Computed values

ordered TaNb2Ga0.5Al1.5 (Amm2), spin-orbit: if heavy by the Boltzmann equation for a metal (on r²SCAN's electron-phonon coupling, with PBEsol's spin-orbit correction) → phonon-limited electrical resistivity at 300 K 19.40 μΩ·cm, electrical resistivity due to phonon scattering at 300 K in the direction of highest conductivity (r²SCAN plus any spin-orbit coupling correction) 10.16 μΩ·cm, r2SCAN electrical resistivity anisotropy ratio (max/min, including any SOC correction) 3.52, electron mean free path λ at 300 K (r2SCAN, with any SOC correction) 10.9 nm, r2SCAN Drude scattering time τ of electrons at 300 K, including any SOC correction 20.7 fs, line resistivity at 8 nm linewidth and 300 K (square cross-section, r2SCAN with any spin-orbit coupling correction) 18.8 μΩ·cm
Mg3B4O (R-3m), spin-orbit: if heavy by phonons alone in r²SCAN, at 300 K → phonon-limited electrical resistivity at 300 K 17.79 μΩ·cm, electron mean free path λ at 300 K (r2SCAN, with any SOC correction) 10.5 nm